Computed values

At the ωB97M-V//ωB97X-D3(BJ) level, the gas-phase dissociative ionization e⁻ + Ru(allyl)Cl(CO)2 → Ru(allyl)(CO)2⁺ + Cl + 2 e⁻ (remark: not checked against measurements) shows a thermodynamic threshold energy at 0 K of 10.30 eV.
At the rev-vdW-DF2 level, CF2O adsorbed on Ir(211) shows a nearest surface Ir distance from adsorbate O of 1.99 Å, a nearest surface Ir distance from adsorbate C of 2.09 Å, an O–C bond distance in the adsorbate of 1.35 Å and a longest C-F bond length in the adsorbate of 1.38 Å.
At the HSE06 + Boltzmann transport with a constant relaxation time level, β-Ni3Sb (cell and coordinates from the r²SCAN meta-GGA) (remark: the same calculation in r2SCAN missed its lab check on Hall coefficients for a constant mean free path; the lattice has imaginary phonons at 295 K in one or more functionals) shows a low-field ordinary Hall constant at 295 K (positive if hole-like) of 0.176 ×10⁻¹⁰ m³/C.
According to PBEsol on rescaled r2SCAN geometries, the H-N interstitial pair in cubic aluminum [Fm-3m, no. 225] (supercell with 108 lattice sites) (remark: not checked against measurements; takes r2SCAN's k-mesh correction, which is too large for this functional) has a binding energy of the lowest-energy configuration found (positive = attractive) of 0.115 eV.
At the rev-vdW-DF2 level, rhenium occupying one zirconium site in a single layer of β-ZrNCl in vacuum (remark: depends on the cell's size; a carrier spreads over the cell; not checked against measurements) shows a formation energy when neutral (from hcp Re and hcp Zr) of 6.95 eV.
At the harmonic transition-state theory on optB88-vdW//rev-vdW-DF2 level, the CH2C(CH2)C(CH)CH_ads → CH2C(CH2)CCH_ads + CH_ads step on the Ru/Si-terminated surface of CsCl-type RuSi(110) (remark: the same calculation in rev-vdW-DF2 missed its lab check on barriers; the surface itself rearranges) shows a lg(k_fwd/s⁻¹) at 200 °C of 1.8, a lg(k_fwd/s⁻¹) at 300 °C of 3.9, a lg(k_fwd/s⁻¹) at 400 °C of 5.3 and a log10(k_rev/s⁻¹) at 300 °C, per site at unit coverages of 8.1.
According to HSE06 (partly with r2SCAN force constants) + T-matrix and Boltzmann transport, beryllium-site indium (In_Be) in wurtzite beryllium oxide (1×10²⁰ cm⁻³ of defects in the +1 charge state, neglecting phonon-carrier scattering) (remark: the same calculation in r2SCAN missed its lab check on dopants that give free carriers; the defect's scattering is probably a little low; from a small supercell, whose images affect the defect strongly) has a mean phonon relaxation rate due to defect scattering at 3 THz of 130 ns⁻¹, a mean phonon relaxation rate due to defect scattering at 4 THz of 490 ns⁻¹, a mean phonon relaxation rate due to defect scattering at 6 THz of 71 ns⁻¹, a mean phonon relaxation rate due to defect scattering at 8 THz of 67 ns⁻¹, a mean phonon relaxation rate due to defect scattering at 12 THz of 99 ns⁻¹ and a mean phonon relaxation rate due to defect scattering at 16 THz of 110 ns⁻¹.
At the r2SCAN+rVV10 level, Ta(OEt)5 adsorbed on α-cristobalite SiO2(101) with 4.9 single silanols per nm² (undissociated, 0.61 molecules/nm²) shows a slab deformation energy of 0.84 eV, a distortion energy of the adsorbate, E_dist,ads of 0.78 eV, an interaction energy of the deformed adsorbate and surface of -3.20 eV and a non-local van der Waals contribution to the adsorption energy of -0.74 eV.
At the rev-vdW-DF2 level, Sn on S's site in free-standing monolayer 1T-SnS2 (remark: such values missed their lab check) shows a (-/0) charge transition level above the VBM of 1.77 eV, a (-/0) charge transition level below the CBM of -0.28 eV, a (0/-1) transition level referenced to vacuum of -5.18 eV, a (2-/-) charge transition level above the VBM of 2.20 eV, a (2-/-) charge transition level below the CBM of -0.72 eV and a (-1/-2) transition level referenced to vacuum of -4.74 eV.
According to r2SCAN + Boltzmann transport with a constant mean free path, orthorhombic PtNbSi [Pnma, no. 62] (DFT-r2SCAN optimised structure, b_0 < a_0 < c_0) (remark: this method missed its lab check; the bands' parts of the mean Hall coefficient nearly cancel, so unequal scattering could change even its sign) has an apparent carrier concentration from the magnitude of the mean Hall coefficient at 295 K of 1.92 ×10²² cm⁻³ and a μ_H(295 K) per nm of mean free path of 1.64 cm2/V·s.
At the CCSD(T)//ωB97X-D3(BJ) level, ion-pair dissociation of gaseous PI into P⁺ and I⁻ by electron impact (remark: not checked against measurements) shows a thermodynamic threshold energy at 0 K of 9.56 eV.
At the scalar-relativistic r2SCAN level, a neutral Ru atom interacting with a neutral Ba atom in vacuum (lowest electronic state found, classical scattering, repulsive part of the potential, Ru projectile on a stationary Ba target, lab-frame energy) (remark: not checked against measurements) shows a −(1/N)(dE/dx)_n at E = 174 eV of 435 eV Å², a −(1/N)(dE/dx)_n at E = 521 eV of 882 eV Å², a −(1/N)(dE/dx)_n at E = 1736 eV of 1680 eV Å² and a −(1/N)(dE/dx)_n at E = 5208 eV of 2740 eV Å².
According to BEEF-vdW on rescaled rev-vdW-DF2 geometries, As substituting for one Rh atom in the first layer of the Rh(110) surface (remark: the same calculation in rev-vdW-DF2 missed its lab check on pure metals) has a ΔE_sub (As from AsH3(g) − 3/2 H2(g), Rh to Rh(s)) of -2.72 eV and an E_segr from a like site at 5.2 Å depth to this site (negative if exothermic) of -1.78 eV.
According to HSE06 on r2SCAN+rVV10 geometries, 180° domain wall on (010) in ferroelectric orthorhombic Pca2_1 HfO2 with Y substituted for Hf at the wall (no sign change of the tetragonal X_2⁻ mode, polar layers in register, net charge -1, defect at fractional position (0, 0, 0) of the nonpolar parent, wall area 53 Å² per defect) (remark: not checked against measurements; uncorrected for its images' field, which can attract the wall) has an E_b to the domain wall (positive if attractive) of 0.022 eV and a magnitude of ΔE between the domains on either side of the wall of 0.001 eV.
According to RPBE on rescaled r2SCAN geometries (VASP), Al-site vacancy at the (111)-plane antiphase boundary of cubic scandium trialuminide [Pm-3m, no. 221] (one half-crystal displaced by 1/2[1-10] relative to the other) (remark: not checked against measurements) has an E_seg at the site nearest the fault plane, negative for binding of 0.293 eV and a minimum segregation energy among sites near the fault, negative if attractive of -0.233 eV.
According to harmonic transition-state theory on rev-vdW-DF2, cyclo[C(CH)CHCHCHCHCH]* + O* → cyclo[C(C)CHCHCHCHCH]* + OH* on Mo(110) (remark: this method missed its lab check on barriers) has a log₁₀(k_1/s⁻¹), forward step, per site with θ = 1 for each adsorbed reactant, T = 200 °C of 0.2, a log₁₀(k_1/s⁻¹), forward step, per site with θ = 1 for each adsorbed reactant, T = 300 °C of 2.5, a log₁₀(k_1/s⁻¹), forward step, per site with θ = 1 for each adsorbed reactant, T = 400 °C of 4.1 and a log10(k_rev/s⁻¹) at 300 °C, per site at unit coverages of 10.0.